Calculated properties

| Crystal | Symmetry | System | Method | Remark | Result |
|---|---|---|---|---|---|
| clean amorphous InGaZnO<sub>4</sub> surface | - | Co atom (bonded to 5 C and Co; one of 2 alike) of intact adsorbed dicobalt hexacarbonyl tert-butylacetylene, 0.86 nm⁻² coverage | r²SCAN on r²SCAN+rVV10 geometries | one small patch, and a learned potential made the glass | Bader atomic charge q(Co) in the electronic ground state 0.56 e; Bader charge of Co with the core hole (hole charge included) 0.40 e; core-hole-induced increase in the adsorbate's Bader electron count (overestimates CT) 0.10; highest minus lowest initial-state Co 2p3/2 core-level shift (CLS) among like atoms 0.14 eV |
| decomposition of a surface-bound C6 chain to 2 CCC adsorbates on silicon-terminated NbSi<sub>2</sub>(10-12) | - | chain-C6: a chain of bare carbon atoms | rev-vdW-DF2 | the surface itself rearranges | length of the breaking C-C bond at the TS 1.98 Å; abs(ν<sub>imag</sub>) at the TS, rigid slab 463 cm^-1; total net Bader charge of the adsorbed species in the TS geometry -4.28 e; ΔE<sub>ZPE</sub>‡ for the forward reaction -0.10 eV |
| 5L-WS<sub>2</sub> in the AbA-BcB-AbA-BcB-AbA configuration | - | stacking listed bottom to top, anions in uppercase | optB86b-vdW | not checked against measurements | van der Waals gap between the facing atomic planes of layers 1 and 2 from the bottom 3.067 Å; van der Waals gap between the facing atomic planes of layers 2 and 3 from the bottom 3.067 Å; van der Waals gap between the facing atomic planes of layers 3 and 4 from the bottom 3.067 Å; van der Waals gap between the facing atomic planes of layers 4 and 5 from the bottom 3.067 Å |
| hexagonal C1 Si1 | P6<sub>3</sub>mc, #186 | recoil event initiated on the carbon sublattice, 4H polytype, on one of the polytype's inequivalent sites, bonded to 4 Si, 192-atom cell at 0 K, kicked about 3° off [11-20], 36° from pointing at a bonded neighbour, on a line that passes 0.2 Å from the C atom 3.1 Å ahead, one trajectory after a recoil of 20.6 eV | r²SCAN | not checked against measurements | total formation energy of the relaxed residual defects 10.43 eV |
| vacuum-separated HfO<sub>2</sub> (001) slab containing 6 cation planes and constructed from the non-centrosymmetric orthorhombic structure (space group Pca2_1) | - | polar axis ∥ c, 1 (O → NH)/26 Å² on each face, +/− faces defined by as-cut P | PBEsol on r²SCAN+rVV10 geometries | not checked against measurements; the film left that phase as it relaxed, and what it became depends on the search; sensitive to the arrangement of H | vacuum level difference between the polar faces (positive minus negative) 0.00 eV |
| quartz (SiO<sub>2</sub>) | P3<sub>2</sub>21, #154 | nearest-neighbor B<sub>Si</sub>–B<sub>Si</sub> pair, lowest-energy structure taken separately for each charge | r²SCAN | the pair may not be bound; not checked against measurements | (1-/2-) charge transition level above the VBM 3.09 eV; pressure derivative of the (-1/-2) level position above the valence-band maximum -13 meV/GPa; pressure dependence of the (-1/-2) level depth below E<sub>C</sub>, d(E<sub>C</sub> − E<sub>T</sub>)/dP 106 meV/GPa |
| one H2 molecule on free-standing monolayer 1H-WSe2 with one Se vacancy in the upper face | - | dissociated and chemisorbed | r²SCAN+rVV10 | one such state, which may not be the lowest | height of its centre of mass above the sheet's mid-plane 1.08 Å; lateral COM distance from the defect centre 0.19 Å; Bader charge of the molecule's atoms together -0.69 e; shortest H(molecule)–W(sheet) distance 1.76 Å; H-H distance between the molecule's formerly bonded atoms 1.739 Å; max. atomic displacement (sheet) 0.21 Å |
| pre-reaction complex for the gas-phase abstraction reaction Al(CH<sub>3</sub>)<sub>2</sub>Cl + SiCl<sub>3</sub> → Al(CH<sub>3</sub>)<sub>2</sub> + SiCl<sub>4</sub> | - | doublet spin state | r²SCAN-D4//ωB97X-D3(BJ) | not checked against measurements | H(298 K) − ΣH(free reactants, 298 K) -33.6 kJ/mol |
| (2×1)-reconstructed Si(100) carrying one Cl on every dimer atom | - | etch step (*Si)2SiCl2 + HCl(g) → (*Si)SiCl3 + *SiH (HCl breaking the Si-Si back bond; once the site has reacted with 1 Cl2), lateral cell area of 1.18 nm² | rev-vdW-DF2//r²SCAN+rVV10 | not checked against measurements; includes the strain of a crowded layer | E<sub>ads</sub> of the reactant prior to reaction (more negative = stronger binding) -0.16 eV; reaction energy ΔE<sub>r</sub> from the isolated reactants to the product -1.00 eV |
| Mo(NMe2)4 adsorbed on bare β-Mo2N(001) | - | non-dissociative adsorption, θ = 0.69 nm⁻² | r²SCAN+rVV10 | the surface is metastable, as it has a lower form | total Bader charge summed over the adsorbate atoms, net of nuclear charge -0.50 e; adsorption-induced work function change -0.85 eV |
| amorphous Ga-Zn oxide (Ga:Zn = 1:2) | - | Zn atom (neighbours O at 1.88, 1.92 and 2.05 Å; nearest metal Zn at 2.66 Å; 2.2 Å from the defect) at an O vacancy (charge +1; the missing O was bonded to 1 Ga and 2 Zn; nearest metals Ga at 1.9 Å, Zn at 2.2 Å, Zn at 2.3 Å, Zn at 3.3 Å and Zn at 3.4 Å) | HSE06 on r²SCAN geometries | not checked against measurements; a learned potential made the glass; the isotropic part lacks core polarization; this form is never the stable one in HSE06 | zinc-67 isotropic hyperfine constant 21.3 MHz; ⁶⁷Zn HFC tensor principal value of least magnitude 18.1 MHz; intermediate-magnitude ⁶⁷Zn A-tensor principal component 20.1 MHz; principal ⁶⁷Zn hyperfine coupling constant of largest magnitude 25.7 MHz |
| one V atom on free-standing graphene with a 21.8° tilt boundary of pentagons and heptagons | - | at the transition state for passing through | r²SCAN+rVV10 | - | atom–sheet distance, measured from the sheet's mid-plane 0.45 Å; net atomic charge of V from Bader analysis 1.46 e; m<sub>Hirshfeld</sub>(V) 1.10 μ_B; net magnetic moment (spin) 1 μ_B; shortest V-C distance 1.77 Å; structural deformation energy of the sheet 7.39 eV |
| Al3Sc | Pm-3m | dissolved Fe, rich limits set by the pure elements or spontaneous vacancies, ignoring other compounds | RPBE on r²SCAN geometries | the same calculation in r2SCAN missed its lab check | Al-rich equilibrium activation enthalpy of diffusion via V_Al, with its most stable site as the zero of energy 2.80 eV; equilibrium activation energy Q for diffusion via Al vacancies in the Sc-rich limit, measured from its lowest-energy site 2.21 eV |
| ZnTe | F-43m | B on Zn's site | DD-RSH-CAM | - | nearest-neighbor B-Te distance (charge state +1) 2.32 Å; off-centre displacement of the B atom at charge +1 0.02 Å; nearest-neighbor B-Zn distance (charge state -1) 2.06 Å; off-centre displacement of the B atom at charge -1 1.30 Å |
| aqueous cleavage of the B-N bond of B(NH2)(OH)-NHB(NH2)2 (a cluster model of boron nitride) by OH⁻ | - | 1 M etchant, 3 more waters treated explicitly, associative channel | ωB97M-V/SMD//B3LYP-D4 | this method missed its lab check | effective activation Gibbs energy at 25 °C (maximum rise above the lowest preceding minimum, reactants included) 82.4 kJ/mol; log₁₀(k<sub>TST</sub>/s⁻¹) per bond (25 °C, [etchant] = 1 M) -1.6; log_10 of the per-bond second-order Eyring rate constant (M⁻¹ s⁻¹) at 25 °C in the dilute limit -1.6 |
| layered Ruddlesden-Popper perovskite Ba<sub>2</sub>TiO<sub>4</sub> | - | (001) film at +2% biaxial strain, space group Cmcm | r²SCAN+rVV10 | not checked against measurements | fractional contribution of oxygen to the valence band edge 0.92; fractional contribution of barium to the valence band edge 0.05; fractional contribution of titanium to the conduction band edge 0.88; fractional contribution of oxygen to the conduction band edge 0.10 |
| N on O's site in a stack of monoclinic HfO2(010) between TiN(001) electrodes with 3.7 more O per nm² | - | 2.1 Å from the electrode's outer plane at interface 1, at a site bonded to 2 Hf + 1 Ti, 9.4×10¹³ per cm² | HSE | one site in one model | number of electrons transferred from the defect to the electrode (Bader) -0.27; Bader charge of the N atom -1.67 e |
| amorphous form of In<sub>2</sub>O<sub>3</sub> | - | O atom (neighbours In at 2.16 Å (which has 5 O), In at 2.16 Å (5 O), In at 2.23 Å (5 O), In at 2.28 Å (5 O); 2.29 Å from the defect) at an O vacancy (charge +2; the missing O was bonded to 4 In; nearest metals In at 2.2 Å, In at 2.4 Å, In at 2.4 Å, In at 2.7 Å and In at 4.0 Å), broadening of 1 eV, energy axis shifted so the ZnO peak matches experiment | LAK with a full core hole on r²SCAN geometries | not checked against measurements; a learned potential made the glass | absolute height of the 1st of 2 peaks in the oxygen K-edge absorption spectrum 1.18 Mb; O K-edge absorption cross section at the 2nd of 2 peaks 0.67 Mb |
| the aqueous cleavage of the Si-Si bond of Si(BH3⁻)(SiH3)(OH)-SiH3 (a cluster model of silicon with boron) by HF | - | 3 further explicit waters, etchant at 1 mol/L, direct path with no adduct | LC-ωPBE-D3(BJ)/SMD//B3LYP-D4 | this method missed its lab check; the change with temperature is unreliable | log₁₀(k<sub>TST</sub>/s⁻¹) per bond (80 °C, [etchant] = 1 M) -6.0 |
| RhF3 adsorbed on Rh(111) | - | - | optB88-vdW//rev-vdW-DF2 | the same calculation in rev-vdW-DF2 missed its lab check on binding energies; some starts fell apart, so it may be short-lived | harmonic ΔG<sub>ads</sub> at 200 °C, 10 Pa -2.36 eV; harmonic ΔG<sub>ads</sub> at 300 °C, 10 Pa -2.08 eV; harmonic ΔG<sub>ads</sub> at 400 °C, 10 Pa -1.81 eV |
| zinc blende GaN with Gd on 33.3% of the cation sites | - | stress-free, one quasi-random Ga32Gd16N48 cell | r²SCAN+rVV10 | - | average QTAIM atomic charge of Ga 1.60 e; average QTAIM atomic charge of Gd 1.86 e; average QTAIM atomic charge of N -1.69 e |
| CoAl | Pm-3m | S migration by the interstitial mechanism, at the highest saddle for diffusion in three dimensions, S next to 2 Co and 3 Al | r²SCAN | run without spin, though r2SCAN would give the crystal moments | vibrational quantum of S for the lower of two modes orthogonal to the reaction coordinate (rigid host) 62 meV; energy ħω of the higher of the two S modes transverse to the diffusion path (frozen lattice) 68 meV |
| one Mo atom on free-standing pristine monolayer 1T-HfSe2 | - | - | rev-vdW-DF2 on r²SCAN+rVV10 geometries | the same calculation in r2SCAN+rVV10 missed its lab check; may not be converged | binding energy at the most stable site, relative to the free atom (positive = bound) 3.89 eV; relative energy of the permeation transition state (reference: isolated atom) -2.18 eV |
| dissociation of adsorbed AlBr<sub>2</sub> into AlBr* and Br* on Al-terminated Al<sub>3</sub>Ta(110) | - | - | RPBE//rev-vdW-DF2 | - | reaction barrier measured from the adsorbed reactant 0.52 eV |